Computed values

Ga-site Sn with added H close to the a-SiO2/a-InGaZnO4 interface, distance from interface 1 into the amorphous InGaZnO4: 6.3 Å by r²SCAN (remark: one site in one model; an unsure charge correction; not checked against measurements) -> E_bind of H (isolated-atom reference, positive = stable against loss of the atom), E_F at the amorphous InGaZnO4 VBM 4.55 eV, energy released on binding a free H atom, with the Fermi level at mid-gap of amorphous InGaZnO4 3.80 eV, detachment energy of hydrogen as a free atom when the Fermi level lies at the conduction band edge of amorphous InGaZnO4 3.04 eV